compound  space group  functional  remark  result
RuNiAl2  P4/mmm, no. 123  GGA-PBE  -  lowest zone-centre optic mode frequency (negative when imaginary) 167.9 cm-1
CoCu  C2/m, no. 12  MEAM (force field)  -  lowest zone-centre optic mode frequency (negative when imaginary) 139.8 cm-1
MgZn4O5  I-4, no. 82  rigid-ion Morse (force field)  -  lowest zone-centre optic mode frequency (negative when imaginary) 163.5 cm-1
Al5InP3As3  Cm, no. 8  GGA-PBEsol  -  lowest zone-centre optic mode frequency (negative when imaginary) 71.14 cm-1
La2GaAlO6  I4/m, no. 87  SevenNet-l3i5 (machine-learned potential)  -  lowest zone-centre optic mode frequency (negative when imaginary) -87.94 cm-1
WAlN2  P3m1, no. 156  GGA-PBEsol  -  lowest zone-centre optic mode frequency (negative when imaginary) 172.0 cm-1
YbTlSSe  R3m  PET-OMat-S (machine-learned potential)  doubtful: it relaxed to a cell whose proportions differ from the given one's by over 8%  lowest zone-centre optic mode frequency (negative when imaginary) 41.28 cm-1
MoSiC2  R3m, no. 160  PET-OMAD-S (machine-learned potential)  -  lowest zone-centre optic mode frequency (negative when imaginary) 147.1 cm-1
Cu2InAlO4  R-3m, no. 166  GGA-PBEsol  -  lowest zone-centre optic mode frequency (negative when imaginary) 48.58 cm-1
Th2Ag  I4/mcm  GGA-PBEsol  -  lowest zone-centre optic mode frequency (negative when imaginary) 58.95 cm-1
W2MoSi6  C2/m  GGA-PBE  -  lowest zone-centre optic mode frequency (negative when imaginary) 157.6 cm-1
Mg2CdZnO4  P4mm, no. 99  GGA-PBEsol  -  lowest zone-centre optic mode frequency (negative when imaginary) 92.41 cm-1; ε∞ (isotropic average) 4.550
Au2AlSn  P-6m2, no. 187  SevenNet-0 (machine-learned potential)  doubtful: it relaxed to a cell whose proportions differ from the given one's by over 8%  lowest zone-centre optic mode frequency (negative when imaginary) 41.83 cm-1
MoGeSi  Pnma, no. 62  MACE-MPA-0 (machine-learned potential)  -  lowest zone-centre optic mode frequency (negative when imaginary) 109.2 cm-1
Ti2GaAl  Pmmm, no. 47  PET-OMat-S (machine-learned potential)  -  lowest zone-centre optic mode frequency (negative when imaginary) 135.2 cm-1
AgCu3O2  R-3m  MACE-MPA-0 (machine-learned potential)  -  lowest zone-centre optic mode frequency (negative when imaginary) 57.33 cm-1
LaPd2Zn  P63/mmc, no. 194  GGA-PBEsol  -  lowest zone-centre optic mode frequency (negative when imaginary) 46.66 cm-1
LiAgCo2O4  C2/m, no. 12  GGA-PBEsol  doubtful  lowest zone-centre optic mode frequency (negative when imaginary) -104.6 cm-1
BiNbTe4  Pmn21, no. 31  PET-OMAD-S (machine-learned potential)  -  lowest zone-centre optic mode frequency (negative when imaginary) 21.10 cm-1
ZrSiN2F2  Fdd2  GGA-PBEsol  -  lowest zone-centre optic mode frequency (negative when imaginary) 39.16 cm-1
MgTiB4  P6/mmm, no. 191  PET-MAD-S 1.6 (machine-learned potential)  -  lowest zone-centre optic mode frequency (negative when imaginary) 259.5 cm-1
CdHgZnTe3  Imm2, no. 44  GGA-PBEsol  -  lowest zone-centre optic mode frequency (negative when imaginary) 26.06 cm-1
Fe2CoNi  Cm, no. 8  SevenNet-0 (machine-learned potential)  -  lowest zone-centre optic mode frequency (negative when imaginary) 92.81 cm-1
InGa5Se6  Cm  PET-OMat-S+D3(BJ) (machine-learned potential)  -  lowest zone-centre optic mode frequency (negative when imaginary) 47.42 cm-1